Simulation summary

Formula; Case; Theory; Remark; Isotropic ⁶⁹Ga hyperfine coupling [MHz]; Principal ⁶⁹Ga hyperfine value (smallest in size) [MHz]; Principal ⁶⁹Ga hyperfine value (middle in size) [MHz]; Principal ⁶⁹Ga hyperfine value (largest in size) [MHz]
amorphous InGaZnO4 of low density (4.75 g/cm³); "Ga atom (neighbours O at 1.81, 1.84, 1.90 and 1.91 Å; nearest metal Ga at 2.80 Å; 4.74 Å from the defect) at an O vacancy with one H 4.1 Å away (charge 0; as H on metal; the missing O was bonded to 1 In and 2 Ga; the metals nearest to the vacant site are In at 1.7 Å, Ga at 2.3 Å, Zn at 2.3 Å, Zn at 3.8 Å and Ga at 3.8 Å)"; r²SCAN; "not checked against measurements; a learned potential made the glass; this method's Ga and In couplings were 30 to 70% too small in two measured radicals; the isotropic part lacks core polarization; this form is never the stable one in HSE06"; 93.0; 88.0; 89.0; 100